When ZrVF6 (Fm-3m) is calculated with DFT-r2SCAN (remark: without scattering by spins), the κph,a (300 K, r2SCAN BTE) is 3.76 W/m·K, the κL along b at room temperature (r2SCAN, phonon BTE) is 3.76 W/m·K, the c-axis lattice thermal conductivity at room temperature from the Boltzmann transport equation with r2SCAN is 3.76 W/m·K, the average LTC at room temperature excluding isotope scattering, from r2SCAN Boltzmann transport calculations is 3.76 W/m·K and the largest principal value of the r2SCAN BTE lattice thermal conductivity tensor at room temperature is 3.76 W/m·K.